Computed values

Q: What does r²SCAN with HSE06 band edges give for Cl on the O site (Cl_O) in cubic SrLa2O4 (space group Fd-3m) (remark: further charges may be stable)?
A: The charge-state transition level (+1/−1) referenced to the VBM is 5.09 eV and the charge-state transition level (+1/−1) under the CBM is 0.05 eV.

Task: estimate the r²SCAN with HSE06 band edges result for a native O interstitial (O_i) in rhombohedral Bi3InO6 (space group R-3) (remark: further charges may be stable).
Answer: charge-state transition level (0/−2) referenced to the VBM 1.04 eV and charge-state transition level (0/−2) under the CBM 2.34 eV

Q: What does r²SCAN with HSE06 band edges give for N on the S site (N_S) in monoclinic Cu2CdGeSeS3 (space group Cm) (2a site at (0.89, 0, 0.75))?
A: The charge-state transition level (0/−1) referenced to the VBM is 0.12 eV and the charge-state transition level (0/−1) under the CBM is 1.29 eV.

Task: estimate the HSE06 hybrid DFT result for a vacancy on the Bi sublattice (V_Bi) in orthorhombic LuBiO3 (space group Pnma) (remark: further charges may be stable; From another starting structure this defect rearranged the whole cell, so a lower form exists, its energies are upper limits, and its levels may be wrong).
Answer: charge-state transition level (+1/−3) referenced to the VBM 0.80 eV and charge-state transition level (+1/−3) under the CBM 3.16 eV

Task: estimate the HSE06 hybrid DFT result for a vacancy on the Rb sublattice (V_Rb) in monoclinic Rb2YScTe4 (space group P2/m) (1a site at (0, 0, 0)) (remark: further charges may be stable).
Answer: charge-state transition level (0/−1) referenced to the VBM 0.04 eV and charge-state transition level (0/−1) under the CBM 1.72 eV

Task: estimate the r²SCAN with HSE06 band edges result for F on the O site (F_O) in orthorhombic yttrium scandate (space group Pnma) (direct coordinates 0.44 0.25 0.63, Wyckoff symbol 4c) (remark: further charges may be stable).
Answer: charge-state transition level (+1/0) referenced to the VBM 5.60 eV and charge-state transition level (+1/0) under the CBM 0.73 eV

Task: estimate the r²SCAN+rVV10 with HSE06 band edges result for N on the S site (N_S) in monoclinic Ge3SeS2 (space group P21/m) (reduced coordinates (0.95, 0.25, 0.61), position 2e).
Answer: charge-state transition level (0/−1) referenced to the VBM 0.02 eV and charge-state transition level (0/−1) under the CBM 0.88 eV

Q: What does HSE06 hybrid DFT give for Ba on the Zr site (Ba_Zr) in monoclinic zirconium dioxide (remark: the host may rearrange around Ba_Zr(+2); the host may rearrange around Ba_Zr(+1); a lower state of Ba_Zr(+1) may be missing; a lower state of Ba_Zr(+2) may be missing)?
A: The charge-state transition level (+2/+1) referenced to the VBM is 0.34 eV and the charge-state transition level (+2/+1) under the CBM is 4.87 eV.